Simulation summary

clean (110) surface of tungsten, surface W atom (bonded to H and 10 W, and to C and Al of the adsorbate; 0.1 Å above the adsorbate-free surface's top heavy atom) beside intact adsorbed AlMe3, coverage 0.88 × 10¹⁴ cm⁻² | PBEsol ΔSCF on r2SCAN+rVV10 geometries (remark: its lab check passed, but had no case like this; at best metastable, as a reacted form is lower) | binding energy of the W 4f7/2 photoemission line (zero at the Fermi level, calibrated using one measured line): 31.28 eV | ΔEB(W 4f7/2) relative to the substrate line: -0.11 eV
amorphous Al2O3 between W(110) electrodes with 6.2 more O per nm², W atom (bonded to 2 O at 2.18 to 2.26 Å and 10 W at 2.65 to 3.21 Å; 3.6 Å from the defect's centre; in the electrode's outer plane) at F on O's site (1.8 Å into the amorphous Al2O3 from the electrode's outer plane) in a stack | LAK ΔSCF on r2SCAN geometries (remark: atoms' shifts narrowly missed their lab check; one small model of the interface; the stack has a lower, rebuilt form; includes a wider rearrangement of the stack; atoms move off their sites) | W 4f7/2 CEBE (zero at EF, scale calibrated to one measured line): 31.25 eV | shift in the tungsten 4f binding energy from its average in the interior of the electrode in the structure without the defect: 0.06 eV
silylated SiO2 (α-cristobalite, (101) face) with 2.4 –OSi(CH₃)₃ and 2.4 residual OH per nm², W atom (in a molecule with no bond to the surface; bonded to 4 N) of intact adsorbed W(NtBu)2(NMe2)2, coverage 0.61 × 10¹⁴ cm⁻² | r2SCAN ΔSCF on r2SCAN+rVV10 geometries (remark: its lab check passed, but had no case like this; one of several forms of this termination; its calibration, in a metal, may not carry over; less sure for a transition metal in a compound) | W 4f7/2 core ionization energy (relative to the vacuum level of the surface with no adsorbate, calibrated using one experimental peak): 37.50 eV
hydroxylated wurtzite ZnO(10-10) bearing terminal OH, bridging OH and H2O at 3.0, 3.0 and 3.0 per nm² respectively, W atom (in F5W; bonded to 5 F, and to O of the surface) of the adsorbed product of the step O-H* + WF6 → O-WF5* + HF, coverage 0.75 × 10¹⁴ cm⁻² | PBEsol ΔSCF on r2SCAN+rVV10 geometries (remark: its lab check passed, but had no case like this; its calibration, in a metal, may not carry over; the product may have lower forms; less sure, as electrons probably drifted into a level that the hole pulls down; functionals disagree widely; less sure for a transition metal in a compound) | W 4f7/2 core ionization energy (relative to the vacuum level of the surface with no adsorbate, calibrated using one experimental peak): 41.42 eV
4H-SiC(0001):OH (all top Si atoms singly terminated), W atom (in F5W; bonded to 5 F, and to O of the surface) of the adsorbed product of the step O-H* + WF6 → O-WF5* + HF, coverage 1.02 × 10¹⁴ cm⁻² | r2SCAN ΔSCF on r2SCAN+rVV10 geometries (remark: its lab check passed, but had no case like this; an idealized termination; its calibration, in a metal, may not carry over; the product may have lower forms; less sure, as electrons probably drifted into a level that the hole pulls down; functionals disagree widely; less sure for a transition metal in a compound) | W 4f7/2 core ionization energy (relative to the vacuum level of the surface with no adsorbate, calibrated using one experimental peak): 41.74 eV
clean (110) surface of molybdenum, W atom (bonded to 4 N, and to Mo of the surface) of intact adsorbed W(NtBu)2(NMe2)2, coverage 0.65 × 10¹⁴ cm⁻² | RPBE ΔSCF on r2SCAN+rVV10 geometries (remark: its lab check passed, but had no case like this; partly dissociated, with a bond stretched by over 18%; its calibration, in a metal, may not carry over; at best metastable, as a reacted form is lower; less sure for a transition metal in a compound) | binding energy of the W 4f7/2 photoemission line (zero at the Fermi level, calibrated using one measured line): 31.87 eV
bare monoclinic ZrO2(-111), W atom (in F4W; bonded to 4 F, and to 2 O of the surface) of the adsorbed product of the step WF5* → WF4* + F* (earlier: WF6 dissociates at its bond to F), coverage 0.75 per nm² | r2SCAN ΔSCF on r2SCAN+rVV10 geometries (remark: its lab check passed, but had no case like this; its calibration, in a metal, may not carry over; the product may have lower forms; less sure, as electrons probably drifted into a level that the hole pulls down; less sure for a transition metal in a compound) | W 4f7/2 core ionization energy (relative to the vacuum level of the surface with no adsorbate, calibrated using one experimental peak): 41.57 eV
amorphous HfO2 between W(110) electrodes with 6.2 more O per nm², W atom (bonded to 3 O at 2.07 to 2.29 Å and 6 W at 2.71 to 3.31 Å; bonded to the added O; in the electrode's outer plane) at interstitial O (1.3 Å outside the electrode's outer plane) in a stack | LAK ΔSCF on r2SCAN geometries (remark: atoms' shifts narrowly missed their lab check; one small model of the interface; the stack has a lower, rebuilt form; includes a wider rearrangement of the stack) | W 4f7/2 CEBE (zero at EF, scale calibrated to one measured line): 31.84 eV | shift in the tungsten 4f binding energy from its average in the interior of the electrode in the structure without the defect: 0.69 eV